Calculated properties

| compound | space group | case | experiment | method | result |
|---|---|---|---|---|---|
| cubic Co (cobalt) | P4₁32, #213 | -3% biaxial strain in the (110) plane | unstrained Co (hexagonal, P63/mmc): density 8.83 g/cm³ | PBEsol | ρ_calc 9.529 g/cm3; ⟨d_NN⟩ 2.290 Å; shortest Co–neighbor distance in the first coordination shell 2.208 Å; longest Co–X distance (X = first-shell neighbor) 2.633 Å; relative change in the (110) interplanar spacing 2.965 % |
| tetragonal Co₃PtZr₂Si₄ | P4̄m2, #115 | - | - | r2SCAN | ρ_calc 7.966 g/cm3; ⟨d_NN⟩ 2.374 Å; a 3.837 Å; c-axis length 9.437 Å; mean radius of the first coordination shell around the cobalt site 2.267 Å |
| orthorhombic LiAlO₂ (lithium aluminum oxide) | Aem2, #39 | - | LiAlO2 (phase not stated): density 2.615 g/cm³ | HSE06 | ρ_calc 2.678 g/cm3; ⟨d_NN⟩ 1.768 Å; a 6.400 Å; lattice parameter b 6.134 Å; c-axis length 8.329 Å |
| cubic Y₆Mg₂N | Fm3̄m, #225 | -0.8% biaxial strain in the (001) plane | - | r2SCAN | ρ_calc 4.131 g/cm3; ⟨d_NN⟩ 2.633 Å; shortest Y–neighbor distance in the first coordination shell 2.389 Å; longest Y–X distance (X = first-shell neighbor) 2.405 Å; relative change in the (001) interplanar spacing 0.627 % |
| HfGaB4 | Immm | - | - | r2SCAN | ρ_calc 8.237 g/cm3; ⟨d_NN⟩ 1.997 Å; a 3.084 Å; lattice parameter b 5.161 Å; c-axis length 7.383 Å; average Hf-site bond length (12 nearest neighbors) 2.535 Å |
| Ru5Rh3 | Im-3m | - | - | r2SCAN | ρ_calc 11.71 g/cm3; ⟨d_NN⟩ 2.657 Å; a 6.135 Å; average Rh-site bond length (8 nearest neighbors) 2.657 Å |
| HfIr2Cu | P4/mmm | - | - | r2SCAN | ρ_calc 17.52 g/cm3; ⟨d_NN⟩ 2.733 Å; a 3.983 Å; c-axis length 3.743 Å; average Ir-site bond length (12 nearest neighbors) 2.760 Å |
| monoclinic AgW₃O₈ | C2/m, #12 | - | - | PBEsol | ρ_calc 4.185 g/cm3; ⟨d_NN⟩ 1.836 Å; a 9.926 Å; lattice parameter b 5.738 Å; c-axis length 11.87 Å; β angle of the conventional unit cell 112.4 ° |
| monoclinic AgLa₂N₂O | C2/m, #12 | - | - | PBEsol | ρ_calc 7.294 g/cm3; ⟨d_NN⟩ 2.083 Å; a 14.24 Å; lattice parameter b 3.916 Å; c-axis length 8.888 Å; β angle of the conventional unit cell 127.9 ° |
| rhombohedral H₄MnP₃NS₆ | R3, #146 | - | - | HSE06 | ρ_calc 2.188 g/cm3; ⟨d_NN⟩ 1.767 Å; a 9.073 Å; c-axis length 11.44 Å; average P-site bond length (3 nearest neighbors) 2.134 Å |
| trigonal HgMg₅Se₃Te₃ | P3m1, #156 | - | - | PBEsol | ρ_calc 4.340 g/cm3; ⟨d_NN⟩ 2.644 Å; a 4.406 Å; c-axis length 21.43 Å; average Mg-site bond length (4 nearest neighbors) 2.691 Å |
| Sr2CaMgCu4Sb4 | C2/m | - | - | r2SCAN | ρ_calc 5.723 g/cm3; ⟨d_NN⟩ 2.781 Å; a 18.23 Å; lattice parameter b 4.450 Å; c-axis length 7.728 Å; β angle of the conventional unit cell 114.7 ° |
| tetragonal HgV₈ | I4/mmm, #139 | - | - | r2SCAN | ρ_calc 7.974 g/cm3; ⟨d_NN⟩ 2.533 Å; a 9.018 Å; c-axis length 3.114 Å; average Hg-site bond length (14 nearest neighbors) 2.884 Å |
| trigonal GaInAs₂ | P3m1, #156 | - | - | r2SCAN | ρ_calc 5.420 g/cm3; ⟨d_NN⟩ 2.506 Å; a 4.151 Å; c-axis length 6.864 Å; average As-site bond length (4 nearest neighbors) 2.554 Å |
| cubic V₄Co₃CdO₁₂ | Im3̄, #204 | - | - | r2SCAN | ρ_calc 5.800 g/cm3; ⟨d_NN⟩ 1.973 Å; a 7.320 Å; average Cd-site bond length (12 nearest neighbors) 2.599 Å |
| cubic RuNb₇ | Im3̄m, #229 | +4.5% uniaxial strain along [001] | - | r2SCAN | ρ_calc 8.872 g/cm3; ⟨d_NN⟩ 2.839 Å; shortest Ru–neighbor distance in the first coordination shell 2.839 Å; longest Ru–X distance (X = first-shell neighbor) 2.839 Å; mean transverse strain ε_trans -1.262 % |
| tetragonal CdPdSr₂ | P4/mmm, #123 | - | - | r2SCAN | ρ_calc 5.657 g/cm3; ⟨d_NN⟩ 3.300 Å; a 3.824 Å; c-axis length 7.910 Å; average Cd-site bond length (14 nearest neighbors) 3.635 Å |
| cubic barium stannate | - | - | density 7.24 g/cm³, a = 4.12 Å (perovskite) | PBEsol | ρ_calc 7.193 g/cm3; ⟨d_NN⟩ 2.233 Å; a 4.125 Å; average Sn-site bond length (6 nearest neighbors) 2.063 Å |
| rhombohedral Bi₂ScTe₄ | R3̄m, #166 | - | - | r²SCAN+rVV10 | ρ_calc 7.186 g/cm3; ⟨d_NN⟩ 2.991 Å; a 4.164 Å; c-axis length 44.93 Å; average Te-site bond length (3 nearest neighbors) 2.983 Å |
| tetragonal CoFeNb₂Zr₂ | P42₁2, #90 | - | - | PBEsol | ρ_calc 8.226 g/cm3; ⟨d_NN⟩ 2.571 Å; a 6.124 Å; c-axis length 5.200 Å; average Nb-site bond length (15 nearest neighbors) 3.025 Å |
| tetragonal Al₄NiCoW₂ | P4mm, #99 | - | - | r2SCAN | ρ_calc 9.199 g/cm3; ⟨d_NN⟩ 2.560 Å; a 2.740 Å; c-axis length 14.26 Å; average W-site bond length (14 nearest neighbors) 2.928 Å |
| cubic FeTiSi₂ | Fm3̄m, #225 | - | - | PBEsol | ρ_calc 5.327 g/cm3; ⟨d_NN⟩ 2.529 Å; a 5.842 Å; average Ti-site bond length (8 nearest neighbors) 2.529 Å |
| W2Ru5Cu | Amm2 | - | - | r2SCAN | ρ_calc 14.07 g/cm3; ⟨d_NN⟩ 2.655 Å; a 4.321 Å; lattice parameter b 5.469 Å; c-axis length 9.353 Å; average Cu-site bond length (12 nearest neighbors) 2.685 Å |
| monoclinic PdGeTe₄ | P2/m, #10 | - | - | r²SCAN+D3(BJ) | ρ_calc 7.217 g/cm3; ⟨d_NN⟩ 2.717 Å; a 6.433 Å; lattice parameter b 4.023 Å; c-axis length 6.740 Å; β angle of the conventional unit cell 114.6 ° |